DFT (r2SCAN) predicts that migration of the chlorine interstitial in TiSi<sub>2</sub> (titanium disilicide) in Fddd (at rest Cl takes a site of Si and pushes that atom out, with a the shortest axis and c the longest) (remark: not checked against measurements; by separate channels that join only at a higher energy) has a diffusion barrier in the (010) plane without zero-point correction of 1.29 eV and a zero-point-corrected activation energy for migration in the (010) plane of 1.29 eV.